DFT results

| Crystal | Space group | Case | Theory | Remark | Result |
|---|---|---|---|---|---|
| surface reaction NH<sub>2</sub>N(ads) → NH<sub>2</sub>(ads) + N(ads) on ε-TaN(10-11) with N termination | - | - | harmonic transition-state theory on rev-vdW-DF2 | this method missed its lab check on barriers | log10 of the forward rate constant in s⁻¹ (200 °C) 9.6; log10 of the forward rate constant in s⁻¹ (300 °C) 10.3; log10 of the forward rate constant in s⁻¹ (400 °C) 10.8; log10 of the backward rate constant in s⁻¹ (300 °C, per site at unit coverages) -9.4 |
| wurtzite-structure AlN with 8.33% of its cation sites occupied by Yb | - | 0 GPa, Al<sub>44</sub>Yb<sub>4</sub>N<sub>48</sub> quasirandom supercell, single configuration, one polar domain | r²SCAN | not checked against measurements | elastic constant C11 364 GPa; elastic constant C12 139 GPa; elastic constant C13 115 GPa; elastic constant C33 329 GPa; elastic constant C44 112 GPa |
| an O vacancy near the interface of amorphous HfO2 on amorphous InGaZnO4 | - | 5.6 Å into the amorphous HfO2 from interface 2, at a site bonded to 3 Hf | HISS | one site in one model; shallow levels aren't counted; the defect moves or rebonds away from this site; a lower structure may be missing | stable charge across the gap of amorphous InGaZnO4 2 e |
| the gas-phase dissociation Nb(NH2)2 → Nb(NH2) + NH2 | - | - | r²SCAN-D4//ωB97X-D3(BJ) | not checked against measurements | bond dissociation energy at 0 K 3.81 eV |
| ionization equilibrium [Ce(HO<sub>2</sub>)<sub>2</sub>(H<sub>2</sub>O)<sub>5</sub>]⁺ ⇌ H⁺ + [Ce(HO<sub>2</sub>)<sub>2</sub>(OH)(H<sub>2</sub>O)<sub>3</sub>] + H<sub>2</sub>O in aqueous media | - | ligand, in any protonation state: peroxide | ωB97M-V/SMD//B3LYP-D4 with 12 explicit outer waters | this method missed its lab check; the method's mean absolute error on like measurements is 1.6 log units | pKa at 25 °C 13.1; standard Gibbs energy of reaction at 25 °C 75.0 kJ/mol |
| single interstitial Cu atom in a-HfSiO<sub>4</sub> | - | charge q = +1, average of all cells | PBEsol on r²SCAN geometries | not checked against measurements; a learned potential made the glass | barrier to migrate 10 Å from its lowest site 1.04 eV |
| bare TiN(100) surface | - | reaction Ru(tmm)(CO)3 → Ru(tmm)(CO)2* + CO* (Ru(tmm)(CO)3 = tricarbonyl(trimethylenemethane)ruthenium) at a full inhibitor layer of aniline (bound by aniline → C6H6N* + ½ H2; 4.5 per nm²), less one molecule per cell,, cell footprint 1.78 nm² | optB88-vdW//r²SCAN+rVV10 | not checked against measurements; from a constrained structure, not a true saddle | transition-state energy (relative to the separated reactants) 0.23 eV; activation barrier (from the adsorbed state) 0.80 eV; shift of the transition-state energy by the inhibitor (inhibited less uninhibited surface, each at its best site) 0.80 eV |
| cation-codoped polar orthorhombic HfO<sub>2</sub> containing Y (12.5% of cation sites) and Ta (12.5% of cation sites) | - | zero external stress, one Hf<sub>24</sub>Y<sub>4</sub>Ta<sub>4</sub>O<sub>64</sub> SQS supercell, one domain, index 1 for the long axis and 3 for the polar axis, pointing along P relative to fluorite | LDA | not checked against measurements | piezoelectric constant e33 -1.59 C/m²; piezoelectric constant e31 -1.37 C/m²; piezoelectric constant e32 -1.36 C/m²; piezoelectric constant e15 -0.17 C/m²; piezoelectric constant e24 0.77 C/m² |
| InGaZnO<sub>4</sub> (amorphous, low density, 5.53 g/cm³) | - | Ga atom (bonded to 4 O; 2.61 Å from the defect) at an O vacancy (charge +2; the missing O was bonded to 1 In and 2 Ga; nearest metals In at 2.1 Å, Ga at 2.6 Å, Ga at 2.6 Å, In at 3.3 Å and Zn at 3.4 Å) | LAK on r²SCAN geometries | such values missed their lab check; a learned potential made the glass | quadrupole coupling C_Q of ⁷¹Ga -19.5 MHz |
| dissociative electron attachment to gas-phase RuF2(OH) yielding RuF(OH)⁻ + F | - | - | PBE0-D3(BJ)//ωB97X-D3(BJ) | not checked against measurements | thermochemical threshold energy at 0 K 1.91 eV |
| non-crystalline In-Zn oxide of metal composition In:Zn = 1:1 | - | O atom (bonded to 3 In and 1 Zn; 3.91 Å from the defect) at an O vacancy (charge +2; the missing O was bonded to 1 In and 3 Zn; nearest metals Zn at 2.3 Å, Zn at 2.3 Å, Zn at 2.5 Å, In at 2.5 Å and Zn at 3.0 Å) | r²SCAN | such values missed their lab check; a learned potential made the glass | quadrupole coupling C_Q of ¹⁷O 1.71 MHz; field-gradient asymmetry η 0.73 |
| LaCoAl<sub>4</sub> | Pmma, #51 | relaxed using the r2SCAN functional, b the shortest axis and a the longest | PBEsol + Boltzmann transport with a constant relaxation time | the same calculation in r2SCAN missed its lab check on Hall coefficients for a constant mean free path; a component's sign depends on the scattering that is assumed | ordinary weak-field Hall coefficient at 295 K (negative if electron-like) (field along a) 27.3 ×10⁻¹⁰ m³/C; ordinary weak-field Hall coefficient at 295 K (negative if electron-like) (field along b) 21.3 ×10⁻¹⁰ m³/C; ordinary weak-field Hall coefficient at 295 K (negative if electron-like) (field along c) 40.2 ×10⁻¹⁰ m³/C; ordinary weak-field Hall coefficient at 295 K (negative if electron-like) (averaged over directions) 29.6 ×10⁻¹⁰ m³/C |
| ZrO<sub>2</sub>:Ti (Pca2₁, Ti on 6.25% of cation sites) | - | (111) film, -3% biaxial strain, one Zr<sub>30</sub>Ti<sub>2</sub>O<sub>64</sub> SQS, lowest-barrier unconstrained switching path found, 32 f.u. | HSE06 on r²SCAN+rVV10 geometries | not checked against measurements; the path passes a structure below both polar states | switching barrier 17.5 meV per formula unit |
| gaseous GeEtCl⁻ | - | doublet, anion of: chloro(ethyl)germanium | ωB97X-D3(BJ) | - | zero-point energy 1.776 eV |
| reaction Cu(P(CH3)3)(Cp)* → Cu(cyclo[CCHCHCHCH])(P(CH3)3)* + H* on Al-terminated θ-CuAl2(001) | - | - | harmonic transition-state theory on rev-vdW-DF2 | this method missed its lab check on barriers | log10 of the forward rate constant in s⁻¹ (200 °C) 3.6; log10 of the forward rate constant in s⁻¹ (300 °C) 5.3; log10 of the forward rate constant in s⁻¹ (400 °C) 6.5; log10 of the backward rate constant in s⁻¹ (300 °C, per site at unit coverages) 3.0; log10 of the reaction probability per collision from the gas (300 °C) 0.0 |
| wurtzite Al0.83Sc0.17N with In on 8.33% of the cation sites | - | stress-free, one quasi-random Al36Sc8In4N48 cell | LDA | the same calculation in r2SCAN+rVV10 missed its lab check | electromechanical coupling kt² 12.4 % |
| bond cleavage in MoO(NH<sub>3</sub>)Cl<sub>3</sub>* yielding MoO(NH<sub>3</sub>)Cl<sub>2</sub>* and Cl* on the Mo/N-terminated (001) facet of β-phase Mo<sub>2</sub>N | - | - | RPBE//rev-vdW-DF2 | this method puts whole depositions too far uphill | reaction energy (each species adsorbed separately) 0.08 eV |
| elementary step MoO<sub>2</sub>Cl<sub>2</sub>* + Si* → MoO<sub>2</sub>Cl* + SiCl* on Mo(321) | - | - | harmonic transition-state theory on optB88-vdW//rev-vdW-DF2 | the same calculation in rev-vdW-DF2 missed its lab check on barriers | log10 of the forward rate constant in s⁻¹ (200 °C, per site at unit coverages) 1.0; log10 of the forward rate constant in s⁻¹ (300 °C, per site at unit coverages) 3.2; log10 of the forward rate constant in s⁻¹ (400 °C, per site at unit coverages) 4.7; log10 of the backward rate constant in s⁻¹ (300 °C, per site at unit coverages) 8.6 |
| NH<sub>2</sub>/NH-terminated β-Si<sub>3</sub>N<sub>4</sub>(0001) (6.0 NH<sub>2</sub> nm⁻², 6.0 NH nm⁻²) | - | band of the antisymmetric N-H stretch of weakly hydrogen-bonded NH2 bonded to Si (3 modes per cell) at the reacting site before the step N-H* + Si(nPr)Cl3 → N-Si(nPr)Cl2* + HCl, cell covering 1.5 square nanometres | rev-vdW-DF2 | - | mean length of the stretching bonds 1.021 Å |
| a-In–Ga–Zn–O with cation ratio In:Ga:Zn = 5:1:3 | - | Ga atom (bonded to 5 O; 4.00 Å from the defect) at an O vacancy (charge 0; the missing O was bonded to 1 Ga and 2 Zn; nearest metals Ga at 1.6 Å, Zn at 1.7 Å, Zn at 1.7 Å, Zn at 3.0 Å and Zn at 3.2 Å) | HSE06 on r²SCAN geometries | such values missed their lab check; a learned potential made the glass | quadrupole coupling C_Q of ⁷¹Ga -23.4 MHz |
| MoSi<sub>2</sub>(10-11) surface reaction COOH* → CO<sub>2</sub>* + H* (hexagonal crystal structure, Si-terminated slab) | - | - | harmonic transition-state theory on r²SCAN+rVV10//rev-vdW-DF2 | the same calculation in rev-vdW-DF2 missed its lab check on barriers; the surface itself rearranges | log10 of the forward rate constant in s⁻¹ (200 °C) 3.8; log10 of the forward rate constant in s⁻¹ (300 °C) 5.4; log10 of the forward rate constant in s⁻¹ (400 °C) 6.6 |
| gaseous ZnC12H24N2S4 in the saturated vapor over solid Zn2(C6H12NS2)4 (C6H12NS2 has SMILES CCN(C(=S)[S-])C(C)C) | - | molecular crystal, space group P21/c, Z = 2 in the primitive cell | r²SCAN+rVV10//rev-vdW-DF2 | the same calculation in rev-vdW-DF2 missed its lab check on differences between like compounds; melting and decomposition are ignored | mole fraction (at the temperature where the vapor pressure is 1 Torr) 1 |
| amorphous In-Ga-Zn oxide (In:Ga:Zn = 2:3:1) | - | O atom (bonded to 2 In and 1 Zn; 3.57 Å from the defect) at an O vacancy holding one H (charge +1; as H on metal; the missing O was bonded to 2 In and 1 Ga; nearest metals Ga at 1.7 Å, In at 2.1 Å, In at 3.3 Å, In at 3.5 Å and Ga at 3.6 Å) | HSE06 on r²SCAN geometries | such values missed their lab check; a learned potential made the glass | quadrupole coupling C_Q of ¹⁷O 4.11 MHz |
| bare m-HfO<sub>2</sub>(-111) surface | - | C atom (bonded to 2 H, C and Zn) of intact adsorbed ZnEt2, coverage = 0.76/nm2 | HSE06 ΔSCF on r²SCAN+rVV10 geometries | not checked against measurements | core-level C 1s binding-energy shift (relative to C bonded to 2 H, C and Zn in gaseous ZnEt2) -0.61 eV |